Nb4Mo3Pt (Pmmm), under biaxial strain of +4.5% in the (001) plane by DFT-r2SCAN -> lowest optical-branch frequency at the BZ center (negative for an imaginary mode) 67.19 cm⁻¹
ZnCrF6 (R-3) by vdW-DF-C09 -> net magnetization 0.2 μB/atom
BiGaO3 (Cm), at 6 GPa by DFT-r2SCAN -> cell length a 5.185 Å, lattice parameter b 5.174 Å, cell length c 4.569 Å, mass per unit volume 8.855 g/cc, average nearest-neighbor distance 1.942 Å, minimum distance from O to its nearest neighbors 1.815 Å
Zr4CuPdAs6 (I-42m) by r2SCAN+SOC -> volume per atom 19 Å³ per atom
Mg8Cu2AlZn (P422) by DFT (LDA) -> electronic DOS in a window of about ±0.4 eV centered on the Fermi energy 0.346 states/eV per atom, mixing enthalpy with respect to I422 Mg4CuZn and I422 Mg4CuAl 1.948 meV atom⁻¹
MoWSe2Te2 (P-6m2) by r2SCAN+rVV10 -> lowest optical-branch frequency at the BZ center (negative for an imaginary mode) 22.49 cm⁻¹
zincblende CdTe by DFT-PBEsol -> average κL at 300 K 6.622 W/m·K, direction-averaged lattice contribution to the thermal conductivity at 300 K with every element isotopically pure 6.783 W/m·K; vs expt.: thermal conductivity 6.3 W/(m K)
Sc4PS4 (I4/m) by DFT-PBEsol -> C33 207.3 GPa, C44 42.40 GPa, ν (Hill average) 0.225, polycrystalline P-wave velocity 6.866 km s⁻¹, transverse acoustic velocity vT in polycrystalline form 4.091 km s⁻¹, ΘD (elastic) 504.8 K
Na2InAlSe2S2 (C2) by GW (G₀W₀@r2SCAN) -> calculated band gap 4.0 eV
SrNiAuCd (R3m) by DFT-r2SCAN -> mass per unit volume 8.069 g/cc, average nearest-neighbor distance 2.730 Å, cell length a 4.540 Å, cell length c 15.76 Å, Cd-site bond length averaged over the 6 nearest neighbours 2.683 Å
FrHO (Cmc21) by DFT-r2SCAN -> calculated band gap 3.6 eV
MgCdHg2Se4 (I-42m) by DFT (LDA) -> E_form -0.5 eV atom⁻¹